According to PBEsol, I substituting for Se (next to 1 Hf and 2 Ti) in a sheet of HfTi2VSe8 (1 in 16) has a DOS within ~0.4 eV of E_F of 0.437 states/eV per atom, a spin polarization ratio near the Fermi energy of 42.34 %, a net spin magnetisation per cell of 3.313 μB and a highest spin magnetic moment among all atomic sites of 1.265 μB. At the mBEEF level, a (100) film of BaPt4Si4 (about 13 Å thick (on the ordered crystal's own axes), with Ir for the outermost Pt) (remark: doubtful) shows an E_vac − E_F of 4.3 eV. At the HSEsol level, tantalum substituting for tungsten (Ta_W) (site 2 of 3) in CrMoW3N5 [#156] (1 in 12) (remark: doubtful: the cells may differ in a second way, such as a distortion that only some of them made, so their differences needn't come from the stated change) shows a DOS within ~0.4 eV of E_F of 0.442 states/eV per atom. At the r2SCAN level, the (110) surface of Sc4ZrAg5 [P4/mmm] (7.1 Å film) shows an average nearest-neighbor distance of 2.859 Å, a film thickness (nucleus to nucleus) of 4.968 Å and a smallest interatomic separation of 2.805 Å. At the r2SCAN level, the Mn2TaB4 (0 1 0) surface [#71] (6.2 Å film) shows a DOS within ~0.2 eV of E_F of 0.392 states/eV per atom, a spin polarization ratio near the Fermi energy of 4.40 % and a highest spin magnetic moment among all atomic sites of 3.089 μB. According to PBEsol, a neutral C vacancy (site 1 of 2) in Hf8C3N3 [P-1] (28-atom cell) has a DOS within ~0.4 eV of E_F of 0.459 states/eV per atom. According to vdW-DF2, PtFeHf4 [#124] has a DOS within ~0.4 eV of E_F of 1.057 states/eV per atom. According to rVV10, I substituting for S (site 1 of 5) in ZrSn3S5Te3 [P3m1] (1 in 15) has a ΔE_sub of -0.1 eV. At the r²SCAN+rVV10 level, oxygen substituting for fluorine (O_F) (site 3 of 3) in Ruddlesden-Popper Ni2K3F7 (1 in 14) (remark: not the ground state) shows a computed largest eigenvalue gap in the neighborhood of the Fermi level of 0.701 eV and a computed energy gap between occupied and unoccupied states of 0.449 eV. According to r2SCAN, a neutral Pt-on-Zr antisite (15-fold site) in Zr5Rh2Pt [Fmmm] (32-atom cell, from the pure elements) has a defect formation enthalpy ΔH_f of -1.0 eV. At the PBEsol level, the CuAgCo2 (1 0 0) surface [#139] (7.1 Å film) shows a computed bandgap of 0.0 eV. According to rMS-RPBEl, ZrHf3O8 [#6] has a direction-averaged hole mass m_h (harmonic mean) of 1.081 m0 and an optical transition energy (median) of 8.835 eV. At the HSE12s level, the (010) surface of GaAlAsSb [Pmc21] (21.6 Å film) shows a computed minimum direct energy gap of 0.915 eV. According to LDA, SbAt3 [#148] has a direction-averaged hole mass m_h (harmonic mean) of 0.536 m0. According to r2SCAN, a neutral In vacancy in InAl5Sb6 [Pm] (48-atom cell) has an average outward relaxation of the first-neighbor shell around the defect of -0.350 Å and a max. displacement of host atoms of 0.467 Å. According to vdW-DF-cx, the (001) surface of Rb2CrCl4 [I4/mmm] (7.9 Å film) has a DOS within ~0.2 eV of E_F of 0.121 states/eV per atom, a spin polarization ratio near the Fermi energy of 100 % and a highest spin magnetic moment among all atomic sites of 3.656 μB. At the PBEsol level, Li2Pt2La4In7Mg [#1] shows a cell volume per atom of 23 Å³ per atom. At the PBEsol level, the VTiO4 (0 0 1) surface [#12] (6.2 Å film) shows a γ_surf of 0.7 J/m^2. According to MS-PBEl, niobium substituting for titanium (Nb_Ti) in Co3TaTi2 [#123] (1 in 8) has a DOS within ~0.4 eV of E_F of 1.083 states/eV per atom. According to PBEsol+SOC, cobalt substituting for copper (Co_Cu) in Cu2AgPSe4 [#121] (1 in 8) has a net spin magnetisation per cell of 2.073 μB, a highest spin magnetic moment among all atomic sites of 1.704 μB and a max. abs. orbital moment on a single atom of 0.319 μB. According to PBEsol, La4RuIr [Cmmm] has a DOS within ~0.2 eV of E_F of 0.676 states/eV per atom. At the SevenNet-0 (machine-learned potential) level, lead substituting for silicon (Pb_Si) (5-fold site) in Cu4CaSi3 [#123] (1 in 12) shows a ΔE_sub of 1.0 eV. At the mTASK level, the HfMgO3 (10-11) surface [#148] (8.7 Å film) shows an ionization energy of 6.3 eV. At the r2SCAN level, K2TaBr4I2 [I4/mmm] shows a cell volume per atom of 35 Å³ per atom.